First-principles data

Rb3La2NdTe6 [C2/m, #12]; r2SCAN+rVV10; effective mass of electrons: 0.56 mₑ
Rb6H4S [Cmcm, #63]; r2SCAN+rVV10; effective mass of electrons: 1.50 mₑ
C2H8N2S2Zn2 [Pbca, #61]; r2SCAN+rVV10; effective mass of electrons: 0.44 mₑ
NpHBr2 [P63/mmc]; r2SCAN+rVV10; effective mass of electrons: 25.00 mₑ
ScInSe2 [R3m]; HSE06 with spin–orbit coupling; effective mass of electrons: 0.38 mₑ
CrPSe3S [C2/m, #12]; r2SCAN+rVV10; effective mass of electrons: 0.63 mₑ
LiTi2I6 [P-1, #2]; r2SCAN+U+rVV10; effective mass of electrons: 29.00 mₑ
Rb2KAsF6 [Fm-3m, #225]; r2SCAN; effective mass of electrons: 2.80 mₑ
NH4ZrSnF7 [Pmna]; r2SCAN; effective mass of electrons: 12.00 mₑ
Mg2AsPO7 [Cm]; r2SCAN; effective mass of electrons: 0.52 mₑ
Na2MgMoO4 [P2/m, #10]; r2SCAN+U; effective mass of electrons: 5.50 mₑ
nickel(II) diselenite [C2/c, #15]; r2SCAN+U+rVV10; effective mass of electrons: 1.50 mₑ
CaZnMn3Si5O15 [P-1, #2]; r2SCAN+U; effective mass of electrons: 0.46 mₑ
alpha-PbBiVO5; r2SCAN; effective mass of electrons: 4.20 mₑ
Fe2CrO4 [P41]; r2SCAN+U; effective mass of electrons: 17.00 mₑ
SrTiGe2O7 [C2]; r2SCAN; effective mass of electrons: 7.80 mₑ